Simulation summary

Crystal  Symmetry  System  Method  Remark  Result
4-atom Mo cluster on bare C54-TiSi2(001)  -  most stable of the structures adsorbed flat  r2SCAN+rVV10  the thin slab distorts; the surface is metastable, as it has a lower form  shortest Mo-Mo bond length in the cluster 2.39 Å; nearest-neighbor distance to a surface Si atom 2.39 Å; net Bader charge of the cluster -0.77 e; net spin magnetization of the cluster by Hirshfeld partitioning 1.4 μ_B; metal–support adhesion energy of the whole cluster, with the free cluster held in its adsorbed shape (positive if bound) 12.69 eV
amorphous InGaZnO_x (In/Ga/Zn molar ratio 2/2/1)  -  In atom (bonded to 5 O at 2.09 to 2.22 Å), pristine structure from quench run 4  LAK on r2SCAN geometries  such values missed their lab check, which had only other elements; a learned potential made the glass  C_Q(¹¹⁵In) 122 MHz
amorphous InGaZnO_x (In/Ga/Zn molar ratio 5/1/3)  -  In atom (bonded to 6 O at 2.08 to 2.43 Å), pristine structure from quench run 2  LAK on r2SCAN geometries  such values missed their lab check, which had only other elements; a learned potential made the glass  C_Q(¹¹⁵In) -252 MHz
Cl-terminated Si(001)-(2×1) under −3.0% biaxial strain  -  reaction SiH4(g) + Cl* → H* + SiH3Cl(g) (exchange with a surface group; the two bonds swap partners) at a surface Si atom, 2.22 nm² surface cell  rev-vdW-DF2//r2SCAN+rVV10  not checked against measurements; includes a rearrangement after desorption  energy needed to release the adsorbed product into the gas phase -0.33 eV
gas-phase dissociation AlH3(py) → AlH2(py) + H  -  py: pyridine  B2GP-PLYP-D3(BJ)//ωB97X-D3(BJ)  not checked against measurements  bond dissociation energy (BDE) at 0 K 3.43 eV
additional H atom in a-W2N  -  mean over cells, at the highest saddle of the easiest endless path  r2SCAN  a learned potential made the glass  distance from H to the nearest host atom 1.81 Å; coordination number of H 3.7
substitutional Ru on the Pt site in freestanding 1T-PtS2 monolayer  -  -  HSE06  a charge is only barely stable  highest stable charge state 1 e; lowest accessible stable charge state q -1 e
a 2-atom In cluster on W(110)  -  lowest flat-lying form  r2SCAN+rVV10  -  shortest In-In bond length in the cluster 2.97 Å; nearest-neighbor distance to a surface W atom 2.79 Å; net Bader charge of the cluster 0.11 e; net spin magnetization of the cluster by Hirshfeld partitioning 0.0 μ_B; metal–support adhesion energy of the whole cluster, with the free cluster held in its adsorbed shape (positive if bound) 5.49 eV
TiN (100), bare  -  bis(cyclopentadienyl)ruthenium adsorbed on a full inhibitor layer of butanethiol (bound by BuSH → C4H9S* + ½ H2; 5.6 per nm²), less one molecule per cell,, at a gas pressure of 10 Pa, in a 1.78 nm² simulation cell  transition-state theory on r2SCAN+rVV10  not checked against measurements; the reference layer relaxed to a lower form; with estimated vibrations  base-10 logarithm of the equilibrium fractional coverage of the intact adsorbate at 250 °C, without reactions -8.0
Ga2O3  C2/m  beta gallium oxide type, a longest, b shortest, beta = 104 deg, shear loading on (001) parallel to [010], all other strains free to relax  r2SCAN  not checked against measurements  γ_eng at τ_peak 9.4 %
HfCp2Me2 adsorbed on hydroxylated monoclinic HfO2(-111), with 2.3 terminal OH and 2.3 bridging OH per nm²  -  adsorbed as the whole molecule, 0.76 per square nanometre  r2SCAN+rVV10  -  energy cost of deforming the surface to its adsorbed geometry 0.20 eV; molecular deformation energy on adsorption 0.18 eV; ΔE_int of the deformed adsorbate and slab -1.60 eV; nonlocal vdW term of the adsorption energy -0.64 eV
gas-phase dissociative ionization e⁻ + BMe3(NCMe) → BMe2(NCMe)⁺ + CH3 + 2 e⁻  -  NCMe: acetonitrile  ωB97M-V//ωB97X-D3(BJ)  not checked against measurements  0 K thermochemical threshold energy 8.34 eV
S on the W sublattice in 2D Janus WSSe (2H, free-standing monolayer)  -  -  r2SCAN+rVV10 with spin–orbit coupling  an unsure charge correction; such values missed their lab check  transition level ε(-/2-) measured from the VBM 2.17 eV; transition level ε(-/2-) measured down from the CBM -0.59 eV; vacuum-aligned ε(-1/-2) -3.26 eV
e + CF3CHO → F + CF2CHO+ + 2e (dissociative ionization, gas phase)  -  parent molecule: trifluoroacetaldehyde  CCSD(T)//ωB97X-D3(BJ)  -  0 K thermochemical threshold energy 14.04 eV
Ru(CH2CHCHCH2)(CO)3_ads on ruthenium (0001)  -  -  detailed balance with unit sticking on rev-vdW-DF2  this method missed its lab check on binding energies  log10 of the desorption rate constant in s⁻¹ at 200 °C -26.1; log10 of the desorption rate constant in s⁻¹ at 300 °C -18.2; log10 of the desorption rate constant in s⁻¹ at 400 °C -12.6
bond scission of adsorbed RhCl(PF3)2 that gives Rh(PF3)2* and Cl* on rhodium (111)  -  -  optB88-vdW//rev-vdW-DF2  this method puts whole depositions too far uphill  ΔE of reaction with adsorbates at infinite separation -0.04 eV
bond scission of adsorbed CH2C(O)CHCHCH that gives CH2C(O)CHCCH* and H* on molybdenum (110)  -  -  harmonic transition-state theory on rev-vdW-DF2  this method missed its lab check on barriers  lg(k_fwd/s⁻¹) at 200 °C 8.1; lg(k_fwd/s⁻¹) at 300 °C 9.0; lg(k_fwd/s⁻¹) at 400 °C 9.7; log10(k_rev/s⁻¹) at 300 °C, per site at unit coverages 4.0
amorphous InGaZnO4 with a low mass density of 5.24 g cm⁻³  -  O atom (bonded to 2 In and 1 Zn; 3.99 Å from the defect) at an O vacancy holding two H (charge 0; as two H on metals; the missing O was bonded to 2 Ga and 1 Zn; nearest metals Ga at 1.7 Å, Ga at 1.9 Å, Zn at 3.4 Å, In at 3.9 Å and Ga at 4.1 Å)  HSE06 on r2SCAN geometries  such values missed their lab check; a learned potential made the glass  ¹⁷O quadrupole coupling constant (C_Q) 5.71 MHz
gaseous ReS3  -  name: rhenium trisulfide  ωB97M-V//ωB97X-D3(BJ)  -  E(anion//anion) − E(anion//neutral) -0.19 eV
an O vacancy near the interface of monoclinic HfO2(001) on amorphous SiO2  -  2.2 Å into the amorphous SiO2 from interface 1, total charge 0, reaction: among the atoms of Si-Si + a free H atom, a step that breaks Si-Si and Si-O and forms Si-H  LC-ωPBE  one path at one site in one model; not checked against measurements  energy of the initial state relative to the neutral site alone and a free H atom 0.03 eV; energy of the final state relative to the neutral site alone and a free H atom -1.14 eV
B-Ta2O5  -  point defect Ir(Ta)  r2SCAN  -  QTAIM charge of the Ir atom with the defect in the +4 charge state 2.67 e; QTAIM charge of the Ir atom with the defect in the +3 charge state 2.56 e; QTAIM charge of the Ir atom with the defect in the +2 charge state 2.46 e; QTAIM charge of the Ir atom with the defect in the +1 charge state 2.34 e; QTAIM charge of the Ir atom with the defect in the 0 charge state 2.15 e; QTAIM charge of the Ir atom with the defect in the -1 charge state 1.93 e
aqueous [Mn(C6H4N3)(H2O)5]⁺ ion  -  octahedral, sextet, ligand bound by 1 ring N; ligand, in any protonation state: benzotriazole  B3LYP-D4/C-PCM with no outer waters  a structure keeps a stray imaginary mode  internuclear distance between the most positively charged H and the O bonded to it 0.971 Å; E_ZPE 567.6 kJ mol⁻¹; coordination number of manganese 6
gaseous CuCp(thf)  -  name: (cyclopentadienyl)(tetrahydrofuran)copper  ωB97X-D3(BJ)  -  length of the shortest bond between central Cu and ligand C 2.050 Å; largest Cu–C separation between centre and ligand 2.554 Å; Cu-O internuclear distance 1.982 Å; θ(Cp-Cu-O) 146 °
HN(CH3)2 adsorbed on Al/Sc-terminated Al3Sc(111)  -  -  detailed balance with unit sticking on r2SCAN+rVV10//rev-vdW-DF2  the same calculation in rev-vdW-DF2 missed its lab check on binding energies  log10 of the desorption rate constant in s⁻¹ at 200 °C 4.5; log10 of the desorption rate constant in s⁻¹ at 300 °C 6.6; log10 of the desorption rate constant in s⁻¹ at 400 °C 8.0